DFT results

DFT-PBEsol gives interstitial S at the asymmetric 70° grain boundary (10 -6 -4 1)/(8 -6 -2 -9) in hcp Ru (site ranked 2 of 76 from the most stable by a learned potential, 0.99 solute atoms per nm²) (remark: not checked against measurements; the solute changed the boundary's structure) a segregation energy from its most stable site in bulk Ru (negative if bound) of -2.77 eV.